First-principles data

crystal; system; theory; remark; stable charge state q for EF anywhere in the Si0.5Ge0.5 band gap [e]
Si_2Ge≡Ge• dangling bond with added F, near the SiO2/relaxed Si0.5Ge0.5(001) interface; 0.9 Å deep in Si0.5Ge0.5, measured from interface 1; HISS; "one site in one model; shallow levels aren't counted; a lower structure may be missing"; 0.00